* trigonal Ir2TlSi2 in P-3m1: GGA-PBEsol calculated E_gap 0.00 eV